Relaxed structures from a DFT study of Mn substituting for Si at the coincidence interface of C54 TiSi2(001) with two sheets of graphene

They can include metastable forms and reference structures, such as a clean host or a free molecule. Learned potentials proposed many of the starting structures, and made any amorphous part.

A slab (C48MnSi41Ti21, net moment 2.2 μB), relaxed in r2SCAN+rVV10 with the first 33 atoms held:
111
Lattice="7.103 4.1253 0 -7.1453 4.1253 0 0 0 32.85" pbc="T T F"
C 0.373 1.12 9.804
C -0.817 1.809 9.791
C 1.558 1.809 9.846
C -0.826 3.184 9.804
C 1.55 3.184 9.85
C 3.924 3.184 9.816
C -2.015 3.872 9.819
C 0.36 3.873 9.82
C 2.735 3.872 9.849
C 5.109 3.873 9.774
C -2.023 5.246 9.799
C 0.351 5.247 9.805
C 5.1 5.247 9.793
C -3.213 5.934 9.832
C -0.837 5.934 9.768
C -0.845 7.309 9.757
C 0.34 7.997 9.791
C -3.199 3.184 9.867
C -4.39 3.873 9.879
C -4.398 5.246 9.863
C 2.726 5.246 9.866
C 1.536 5.935 9.852
C 3.912 5.934 9.851
C 1.527 7.309 9.851
Ti 0.351 2.51 13.166
Si -1.908 3.836 13.214
Si 2.838 3.839 13.213
Si -4.543 5.298 13.215
Si 0.211 5.307 13.21
Si 4.976 5.291 13.208
Ti -2.051 6.631 13.166
Ti 2.7 6.632 13.16
Si 0.426 7.975 13.204
C 0.298 1.174 6.484
C -2.085 2.548 6.489
C 0.29 2.548 6.488
C 2.665 2.548 6.5
C -3.274 3.237 6.504
C -0.9 3.237 6.484
C 1.475 3.237 6.498
C 3.85 3.237 6.489
C -5.657 4.611 6.497
C -3.283 4.611 6.5
C -0.908 4.611 6.479
C 1.467 4.611 6.497
C 3.842 4.611 6.492
C 6.216 4.611 6.473
C -4.472 5.299 6.504
C -2.097 5.299 6.483
C 0.277 5.299 6.483
C 2.652 5.299 6.503
C 5.027 5.299 6.482
C -2.106 6.673 6.476
C 0.269 6.673 6.479
C 2.644 6.673 6.507
C -0.921 7.362 6.469
C 1.454 7.362 6.497
Si -3.19 1.845 15.315
Si 1.557 1.847 15.322
Si -0.858 3.174 15.323
Si 3.894 3.177 15.322
Ti -3.223 4.573 15.273
Ti 1.527 4.575 15.279
Ti 6.277 4.574 15.287
Si -0.841 5.97 15.321
Si 1.495 7.305 15.314
Si -3.255 3.19 17.441
Ti -5.596 4.577 17.439
Ti -0.846 4.573 17.443
Ti 3.906 4.574 17.436
Si -3.191 5.958 17.443
Si 1.556 5.961 17.446
Si -0.797 1.831 17.452
Si 1.502 3.195 17.453
Si -0.889 7.313 17.451
Si 2.682 5.239 19.546
Si 0.331 1.121 19.57
Ti -2.027 2.52 19.563
Ti 2.729 2.508 19.572
Si -4.368 3.924 19.559
Si 0.372 3.904 19.573
Si 5.127 3.9 19.553
Si -2.071 5.24 19.562
Ti 0.335 6.633 19.578
Ti 2.686 6.639 21.639
Ti 0.356 2.513 21.697
Si -6.762 3.908 21.702
Si -2.008 3.934 21.713
Si 2.753 3.912 21.704
Si -4.435 5.242 21.737
Si 0.307 5.236 21.72
Si 5.055 5.228 21.674
Ti -2.036 6.631 21.673
Si -3.108 2.041 23.682
Si -5.536 3.247 23.769
Si -0.847 3.176 23.835
Si 3.908 3.166 23.806
Si 1.511 1.836 23.853
Ti 1.566 4.575 23.859
Ti 6.252 4.596 23.857
Si -0.82 5.986 23.878
Ti -3.191 4.659 23.978
Si 3.802 4.872 25.598
Mn 2.469 2.85 25.841
Si 0.966 6.202 25.788
Si -0.217 2.034 25.922
Ti -5.503 4.475 25.974
Ti -0.876 4.468 25.988
Ti -1.629 7.147 26.033
Si -3.22 3.12 26.114
Si -3.193 5.329 26.799

A slab (C48MnSi41Ti21, net moment 2.5 μB), relaxed in r2SCAN+rVV10 with the first 33 atoms held:
111
Lattice="7.103 4.1253 0 -7.1453 4.1253 0 0 0 32.85" pbc="T T F"
C 0.373 1.12 9.804
C -0.817 1.809 9.791
C 1.558 1.809 9.846
C -0.826 3.184 9.804
C 1.55 3.184 9.85
C 3.924 3.184 9.816
C -2.015 3.872 9.819
C 0.36 3.873 9.82
C 2.735 3.872 9.849
C 5.109 3.873 9.774
C -2.023 5.246 9.799
C 0.351 5.247 9.805
C 5.1 5.247 9.793
C -3.213 5.934 9.832
C -0.837 5.934 9.768
C -0.845 7.309 9.757
C 0.34 7.997 9.791
C -3.199 3.184 9.867
C -4.39 3.873 9.879
C -4.398 5.246 9.863
C 2.726 5.246 9.866
C 1.536 5.935 9.852
C 3.912 5.934 9.851
C 1.527 7.309 9.851
Ti 0.351 2.51 13.166
Si -1.908 3.836 13.214
Si 2.838 3.839 13.213
Si -4.543 5.298 13.215
Si 0.211 5.307 13.21
Si 4.976 5.291 13.208
Ti -2.051 6.631 13.166
Ti 2.7 6.632 13.16
Si 0.426 7.975 13.204
C -0.845 0.517 6.473
C -2.034 1.206 6.481
C 0.34 1.206 6.484
C -4.417 2.58 6.506
C -2.043 2.58 6.489
C 0.332 2.58 6.488
C 2.707 2.58 6.499
C -5.607 3.268 6.497
C -3.232 3.268 6.502
C -0.858 3.268 6.483
C 1.517 3.268 6.497
C 3.892 3.268 6.488
C -5.615 4.643 6.497
C -3.24 4.643 6.498
C -0.866 4.643 6.479
C 1.509 4.643 6.497
C 3.884 4.643 6.491
C -4.43 5.331 6.503
C -2.055 5.331 6.482
C 0.319 5.331 6.483
C 2.694 5.331 6.503
C -2.064 6.705 6.475
C 0.311 6.705 6.479
C -0.879 7.394 6.469
Si 1.555 1.843 15.324
Si -0.861 3.171 15.322
Si 3.892 3.173 15.326
Ti -3.225 4.57 15.275
Ti 1.524 4.57 15.279
Ti 6.274 4.569 15.284
Si -0.841 5.97 15.325
Si 3.911 5.964 15.318
Si 1.491 7.298 15.314
Si -0.792 1.825 17.445
Si -3.255 3.187 17.444
Ti -5.597 4.567 17.439
Ti -0.848 4.569 17.443
Ti 3.901 4.57 17.448
Si 1.554 5.954 17.447
Si 1.5 3.187 17.458
Si -3.196 5.951 17.454
Si -0.906 7.316 17.453
Si 0.323 1.1 19.563
Ti -2.023 2.503 19.557
Ti 2.729 2.516 19.587
Si -4.378 3.901 19.568
Si 0.372 3.905 19.58
Si 5.125 3.921 19.585
Si -2.068 5.227 19.566
Si 2.676 5.247 19.569
Ti 0.323 6.623 19.564
Ti 0.353 2.494 21.681
Si -2.054 3.871 21.697
Si 2.738 3.96 21.75
Si -4.467 5.222 21.708
Si 0.294 5.256 21.718
Ti -2.079 6.626 21.664
Ti 2.716 6.628 21.693
Si 0.378 7.994 21.684
Si 5.029 5.264 21.756
Si -0.898 3.122 23.745
Si 1.588 1.892 23.84
Ti 6.394 4.496 23.816
Si -0.978 5.916 23.809
Si -5.397 3.159 23.884
Si 3.83 3.274 23.867
Ti 1.403 4.579 23.911
Ti -3.244 4.676 23.893
Mn -3.005 1.81 24.078
Si 0.459 6.345 25.681
Si 1.004 3.028 25.907
Ti -1.273 4.353 25.88
Si 3.126 4.662 25.936
Ti 5.306 3.276 26.002
Ti -5.898 4.635 25.979
Si -1.25 1.725 26.09
Si -3.691 3.175 26.098
Si -3.597 5.572 26.428
